Computed values

When BaBe2(BO3)F3 in P63 is calculated with DFT (r2SCAN), the C11 is 228 GPa, the C12 is 71.1 GPa, the C13 is 26.3 GPa, the C33 is 63.8 GPa and the C44 is 25.9 GPa.

When CuScSnS3 in P21/m is calculated with DFT (r2SCAN), the C44 is 10.4 GPa, the C55 is 35.8 GPa, the C66 is 34.0 GPa, the C15 is -6.2 GPa, the C25 is -0.9 GPa and the C35 is -6.3 GPa.

When monoclinic Ni3S in C2/m, #12 is calculated with DFT (r2SCAN), the C44 is 48.2 GPa, the C55 is 50.1 GPa, the C66 is 65.6 GPa, the C15 is 19.8 GPa, the C25 is 14.2 GPa and the C35 is -3.7 GPa.

When Sr2CuZn2P3 in P63/mmc is calculated with DFT (r2SCAN), the C11 is 153 GPa, the C12 is 35.3 GPa, the C13 is 34.8 GPa, the C33 is 125 GPa and the C44 is 40.6 GPa.

When monoclinic LaMoO4F in C2/m, #12 is calculated with DFT (r2SCAN), the C44 is 9.0 GPa, the C55 is 22.5 GPa, the C66 is 4.5 GPa, the C15 is 12.5 GPa, the C25 is -2.6 GPa and the C35 is 1.4 GPa.

We ran DFT (r2SCAN) on tetragonal Cu3ZnAl2 in P4/mmm, #123 and found that its C11 is 153 GPa, its C12 is 129 GPa, its C13 is 125 GPa, its C33 is 172 GPa, its C44 is 115 GPa and its C66 is 85.7 GPa.

When alpha-As2Te3 in C2/m, #12 is calculated with r²SCAN+rVV10, the C44 is 35.8 GPa, the C55 is 15.9 GPa, the C66 is 10.5 GPa, the C15 is -6.0 GPa, the C25 is 8.5 GPa and the C35 is -2.2 GPa.

We ran DFT (r2SCAN) on cubic MgSc6S8 in Fm-3m, #225 and found that its C11 is 216 GPa, its C12 is 32.2 GPa and its C44 is 48.8 GPa.

We ran DFT (r2SCAN) on hexagonal SrRh6Sn3As in P-6m2, #187 and found that its C11 is 235 GPa, its C12 is 112 GPa, its C13 is 121 GPa, its C33 is 216 GPa and its C44 is 84.9 GPa.

We ran DFT (r2SCAN) on monoclinic Y8MgC4 in C2/m, #12 and found that its C46 is 3.8 GPa.

When AuSbF6 in P-1 is calculated with DFT (r2SCAN), the C45 is -2.0 GPa, the C46 is 1.4 GPa and the C56 is 4.5 GPa.

We ran DFT (r2SCAN) on GdIn in Pmmm and found that its C11 is 70.2 GPa, its C12 is 51.4 GPa, its C13 is 47.1 GPa, its C22 is 66.7 GPa, its C23 is 51.8 GPa and its C33 is 89.1 GPa.

We ran DFT (r2SCAN) on tetragonal Ti2MnPdPt2Al2 in P-4m2, #115 and found that its C11 is 251 GPa, its C12 is 71.4 GPa, its C13 is 149 GPa, its C33 is 188 GPa, its C44 is 82.5 GPa and its C66 is 17.4 GPa.

When rhombohedral CdS in R3m, #160 is calculated with r²SCAN+rVV10, the C11 is 86.4 GPa, the C12 is 55.4 GPa, the C13 is 47.1 GPa, the C33 is 95.4 GPa, the C44 is 13.8 GPa and the C14 is -2.5 GPa.

We ran DFT (r2SCAN) on tetragonal Co8Pt in I4/mmm, #139 and found that its C11 is 362 GPa, its C12 is 67.9 GPa, its C13 is 167 GPa, its C33 is 288 GPa, its C44 is 149 GPa and its C66 is 60.6 GPa.

We ran r²SCAN+rVV10 on monoclinic Sr2CaSnTe4 in P2/m, #10 and found that its C46 is 13.5 GPa.